Calculated properties

| crystal | case | theory | remark | result |
|---|---|---|---|---|
| splitting of adsorbed Al(C2H5)2Cp into adsorbed Al(C2H5)Cp and adsorbed C2H5 on Al/Ru-terminated RuAl(110) | - | r2SCAN+rVV10//rev-vdW-DF2 | the same calculation in rev-vdW-DF2 missed its lab check; an adsorbate's ring lies on the surface, and has nearly left its metal; the slab's lower magnetic state isn't used | activation barrier from the adsorbed reactant 0.17 eV |
| Al(CH3)ClI* splitting into AlClI* and CH3* on the (110) facet of D0₂₃-ZrAl3, Al-terminated | - | RPBE//rev-vdW-DF2 | - | activation barrier from the adsorbed reactant 0.28 eV; energy of the transition state relative to the gas-phase reactant -0.85 eV |
| H elimination from adsorbed cyclo[C(CHCH)CHCHCHCH] to adsorbed cyclo[C(CHC)CHCHCHCH] plus adsorbed H on the Al-terminated Ni2Al3(10-11) surface | - | RPBE//rev-vdW-DF2 | - | activation barrier from the adsorbed reactant 0.98 eV |
| reaction N2H4* → NH2NH* + H* on Ir(211) precovered with 1.6 hfac per nm² | 1.82 nm² cell, hfac: hexafluoroacetylacetonate | rev-vdW-DF2 | this method missed its lab check on clean surfaces' barriers | activation barrier from the adsorbed reactant 1.01 eV; reverse activation barrier from the separately adsorbed products 0.98 eV |
| the reaction HfCpCl3* → HfCl3* + (Cp)* on Hf/N-terminated HfN(100) | - | r2SCAN+rVV10//rev-vdW-DF2 | the same calculation in rev-vdW-DF2 missed its lab check; DFT didn't follow the whole path | activation barrier from the adsorbed reactant 0.84 eV; energy of the transition state relative to the gas-phase reactant -3.22 eV |
| the reaction CHCCHCO* → CHCCH* + CO* on Rh(100) | - | optB88-vdW//rev-vdW-DF2 | the same calculation in rev-vdW-DF2 missed its lab check | activation barrier from the adsorbed reactant 0.68 eV; energy of the transition state relative to the gas-phase reactant -3.64 eV |
| reaction Ti(CH3CH(CH3)O)4* → Ti(CH3CH(CH3)O)3(CH3C(CH3)O)* + H* on Si-terminated C54-TiSi2(111) precovered with 2.8 CH3CH(CH3)O per nm² | 1.82 nm² of surface per periodic cell | rev-vdW-DF2 | this method missed its lab check on clean surfaces' barriers; the surface itself rearranges; the search may have missed a lower arrangement of the layer | activation barrier from the adsorbed reactant 1.72 eV; energy of the transition state relative to the gas-phase reactant 0.74 eV |
| Si3H8(ads) → SiH3SiH2SiH2(ads) + H(ads) on WSi2(112) (tetragonal, Si termination, Cl precoverage 8.0 nm⁻²) | 1.24 nm² of surface per periodic cell | optB88-vdW//rev-vdW-DF2 | the same calculation in rev-vdW-DF2 missed its lab check on clean surfaces' barriers; the surface itself rearranges; the layer rearranges into a lower form than its reference; the layer has a lower arrangement that the search missed; counts from the reactant's rearranged layer; the top may be too high, as its layer is in a higher form than the reactant's; may include a further rebuilding of the surface | activation barrier from the adsorbed reactant 0.96 eV |
| loss of one Cl atom from adsorbed MoCl5 to the Mo(321) surface, leaving MoCl4* and Cl*, at a hydrogen precoverage of 10.8 atoms per nm² | 1.11 nm² of surface per periodic cell | RPBE//rev-vdW-DF2 | it may split as it lands; the saddle has no imaginary mode on a rigid slab; the layer rearranges into a higher form than its reference, and a lower one may exist; further bonds break past the saddle | activation barrier from the adsorbed reactant 0.24 eV |
| the reaction TaCl5* → TaCl4* + Cl* on Al-terminated Al3Ta(110) precovered with 17.2 H per nm² | 1.4 nm² cell | optB88-vdW//rev-vdW-DF2 | the same calculation in rev-vdW-DF2 missed its lab check on clean surfaces' barriers; the surface itself rearranges; it may split as it lands; the search may have missed a lower arrangement of the layer; may include a further rebuilding of the surface | activation barrier from the adsorbed reactant 0.09 eV |
| surface reaction SiHCl3* → SiCl3* + H* on the (110) face of CsCl-type RuSi with mixed Ru–Si termination and 16.5 preadsorbed Ru per nm² | 0.97 nm² of surface per periodic cell | rev-vdW-DF2 | this method missed its lab check on clean surfaces' barriers; the program warned about an electronic state; an adsorbed state may be short-lived; it may split as it lands; the saddle is mainly another motion than the bond's breaking | activation barrier from the adsorbed reactant 0.12 eV |
| the reaction Si2H6* → SiH3SiH2* + H* on Co/Si-terminated CoSi(100) precovered with 13.7 Si per nm² | 1.17 nm² cell | r2SCAN+rVV10//rev-vdW-DF2 | the same calculation in rev-vdW-DF2 missed its lab check on clean surfaces' barriers; the slab's lower magnetic state isn't used | activation barrier from the adsorbed reactant 0.50 eV; reverse activation barrier from the separately adsorbed products 1.62 eV; energy of the transition state relative to the gas-phase reactant 0.10 eV |
| reaction CoCp(CO)2* → Co(cyclo[CCHCHCHCH])(CO)2* + H* on Si-terminated CoSi2(111) precovered with 6.1 I per nm² | 1.49 nm² of surface per periodic cell | r2SCAN+rVV10//rev-vdW-DF2 | the same calculation in rev-vdW-DF2 missed its lab check on clean surfaces' barriers; the layer rearranges into a higher form than its reference, and a lower one may exist; the search may have missed a lower arrangement of the layer | activation barrier from the adsorbed reactant 1.62 eV; energy of the transition state relative to the gas-phase reactant 1.03 eV |
| CNH2* → NH2* + C* on the (101) facet of θ-CuAl2, Al/Cu-terminated | - | optB88-vdW//rev-vdW-DF2 | the same calculation in rev-vdW-DF2 missed its lab check | activation barrier from the adsorbed reactant 0.69 eV |
| C6H6* → CHCHCHCHCHCH* over the Pt(111) slab | - | optB88-vdW//rev-vdW-DF2 | the same calculation in rev-vdW-DF2 missed its lab check | activation barrier from the adsorbed reactant 1.90 eV; energy of the transition state relative to the gas-phase reactant 0.07 eV |
| the reaction N2H4* → 2 NH2* on Ru(10-15) precovered with 1.2 chd per nm² | 1.69 nm² cell, chd: 1,3-cyclohexadiene | rev-vdW-DF2 | this method missed its lab check on clean surfaces' barriers | activation barrier from the adsorbed reactant 0.22 eV; reverse activation barrier from the separately adsorbed products 2.72 eV |
| loss of one H atom from adsorbed CH3CCH to the surface, forming CH3CC* and H*, on Al-terminated NiAl(100) | - | RPBE//rev-vdW-DF2 | - | activation barrier from the adsorbed reactant 1.40 eV; energy of the transition state relative to the gas-phase reactant -0.75 eV |
| reaction CH2C* → CH2* + C* on Al/Cu-terminated η2-CuAl(001) (axes b < c < a) | - | optB88-vdW//rev-vdW-DF2 | the same calculation in rev-vdW-DF2 missed its lab check | activation barrier from the adsorbed reactant 1.99 eV |
| H loss from SiHCl3* to give SiCl3* and H* on the Si-terminated (110) facet of Mo3Si already carrying 8.9 C adatoms per nm² | 1.35 nm² of surface per periodic cell | r2SCAN+rVV10//rev-vdW-DF2 | the same calculation in rev-vdW-DF2 missed its lab check on clean surfaces' barriers; the surface itself rearranges; may include a further rebuilding of the surface | activation barrier from the adsorbed reactant 0.69 eV |
| COOH* ⟶ CO2* + H* on the Si-terminated ZrSi2(021) surface (c < a < b) | - | RPBE//rev-vdW-DF2 | - | activation barrier from the adsorbed reactant 0.91 eV |
| reaction Ni(CH3C(O)CHC(CH2)O)(acac)* → Ni(acac)* + CH3C(O)CHC(CH2)O* on Ni/Si-terminated NiSi(010) (axes b < a < c) | acac: acetylacetonate | optB88-vdW//rev-vdW-DF2 | the same calculation in rev-vdW-DF2 missed its lab check; the surface itself rearranges; a lower path, on which other bonds change too, may exist | activation barrier from the adsorbed reactant 0.38 eV |
| reaction TaCp(CO)3* → TaCp(CO)2* + CO* on N-terminated ε-TaN(10-11) | - | rev-vdW-DF2 | this method missed its lab check; the saddle has no imaginary mode on a rigid slab; an earlier saddle may be higher | activation barrier from the adsorbed reactant 0.23 eV |
| Si3H8(ads) → SiH3SiHSiH3(ads) + H(ads) on MoSi2(112) (tetragonal, Si termination, Cl precoverage 8.1 nm⁻²) | 1.24 nm² of surface per periodic cell | r2SCAN+rVV10//rev-vdW-DF2 | the same calculation in rev-vdW-DF2 missed its lab check on clean surfaces' barriers; the surface itself rearranges; the layer has a lower arrangement that the search missed; the layer rearranges into a higher form than its reference, and a lower one may exist; may include a further rebuilding of the surface | activation barrier from the adsorbed reactant 2.03 eV |
| the reaction TiBr4* → TiBr3* + Br* on Al-terminated Al3Ti(110) precovered with 17.1 H per nm² | 1.4 nm² cell | r2SCAN+rVV10//rev-vdW-DF2 | the same calculation in rev-vdW-DF2 missed its lab check on clean surfaces' barriers; the layer rearranges into a higher form than its reference, and a lower one may exist; the search may have missed a lower arrangement of the layer | activation barrier from the adsorbed reactant 0.79 eV |